First-principles data

* interface between ErSi and GaN(000-1): r2SCAN with HSE06 band edges (remark: this method failed its lab check; 4f levels left out) n-type Schottky barrier height 1.08 eV, p-type Schottky barrier height 2.08 eV